DFT results

Q: What does HSE06 hybrid DFT give for Co2O5S in C2/m?
A: The theoretical smallest valence-to-conduction band separation at the same k-point is 3.67 eV.

Q: What does r²SCAN+U give for Cu3Be2O5 in P-4m2?
A: The mean atomic volume is 9 A^3/atom.

Task: estimate the r²SCAN+rVV10 result for CrMnAsF in R-3m.
Answer: mean atomic volume 16 A^3/atom

Q: What does r2SCAN meta-GGA give for the (100) facet of Al6Ni7Na3O24 in Amm2 (remark: perhaps lowered by a distortion)?
A: The surface energy σ is 0.6 J/m².

Task: estimate the r²SCAN+rVV10 result for the (100) facet of TaAu3Se4 in P-43m.
Answer: surface energy σ 0.4 J/m²

Task: estimate the r²SCAN+rVV10 result for the (100) facet of Co2MoTiGe2 in P-42c (no spin) (remark: may be polar).
Answer: surface energy σ 2.9 J/m²

Q: What does r2SCAN meta-GGA give for AlGaCo2 in P4/mmm?
A: The maximum on-site magnetic moment is 0.64 μ_B, the saturation magnetisation μ_0M_s is 0.00 T, the absolute spin polarisation at the Fermi level is 0.00 % and the magnetic energy difference ΔE = E_other − EFM (lowest-energy other order) is -34 meV per magnetic atom.

Q: What does r2SCAN meta-GGA give for Be3Pt3Ru4Cr3V in Pmm2?
A: The incompressibility is 213 GPa.

Task: estimate the HSE06 hybrid DFT result for KCs4S5 in Cm.
Answer: theoretical bandgap energy 2.6 eV

Q: What does r2SCAN meta-GGA give for RuInO3 in P21/c?
A: The mean atomic volume is 11 A^3/atom.

Q: What does r²SCAN+rVV10 give for AlGaNi2S5 in Pmc21 (remark: the magnetic order is undecided)?
A: The maximum on-site magnetic moment is 1.37 μ_B, the saturation magnetisation μ_0M_s is 0.00 T, the absolute spin polarisation at the Fermi level is 94 % and the magnetic energy difference ΔE = E_other − EFM (lowest-energy other order) is -87 meV per magnetic atom.

Q: What does r²SCAN+U give for ScMnCdHoO6 in P4/nmm (remark: 4f levels left out)?
A: The theoretical bandgap energy is 1.2 eV.

Q: What does r2SCAN meta-GGA give for GaNi2Ta3 in C2/m?
A: The enthalpy of formation is -0.2 eV atom⁻¹.

Task: estimate the r²SCAN+rVV10 result for wurtzite mercury sulfide.
Answer: net magnetization 0.0 μB/atom

Task: estimate the r2SCAN meta-GGA result for Ga6CoO in P21.
Answer: enthalpy of formation -0.5 eV atom⁻¹

Task: estimate the r²SCAN+U result for Ti2Sr2AsF5 in P2/c.
Answer: maximum on-site magnetic moment 1.44 μ_B, saturation magnetisation μ_0M_s 0.00 T, absolute spin polarisation at the Fermi level 13 % and magnetic energy difference ΔE = E_other − EFM (lowest-energy other order) -5 meV per magnetic atom

Q: What does r²SCAN+rVV10 give for CuGe2Sb2 in P-3m1?
A: The ρ is 6.28 g cm⁻³, the formation energy ΔEcp relative to the most competing phases is 125 meV/atom, the crystal binding energy relative to isolated atoms is 3.44 eV atom⁻¹ and the DOS at the Fermi level is 0.34 per eV per atom.

Q: What does r²SCAN+rVV10 give for PbTlYb3Pm3N2 in R-3m (remark: 4f moments left out; the magnetic order is undecided)?
A: The net magnetization is 0.0 μB/atom.

Task: estimate the r2SCAN meta-GGA result for PrCe3 in Pm-3m.
Answer: ρ 7.18 g cm⁻³, formation energy ΔEcp relative to the most competing phases 97 meV/atom and DOS at the Fermi level 2.27 per eV per atom

Q: What does HSE06 hybrid DFT give for YKSe2 in R-3m?
A: The theoretical smallest valence-to-conduction band separation at the same k-point is 3.67 eV.

Q: What does r2SCAN meta-GGA give for Ti14W6N21 in P-31m (no spin)?
A: The mean atomic volume is 10 A^3/atom.

Q: What does r²SCAN+U+rVV10 give for Ni18O19H2 in R-3m?
A: The maximum on-site magnetic moment is 1.67 μ_B, the saturation magnetisation μ_0M_s is 0.00 T and the magnetic energy difference ΔE = E_other − EFM (lowest-energy other order) is -106 meV per magnetic atom.

Q: What does r²SCAN+U+rVV10 give for iron(II) bromide in Pnma?
A: The ρ is 4.75 g cm⁻³.
In experiments on FeBr2 (P-3m1), the density is 4.64 g/cm³ (298 K).

Task: estimate the r2SCAN meta-GGA result for FeCo2Cu in P4/nmm.
Answer: enthalpy of formation 0.0 eV atom⁻¹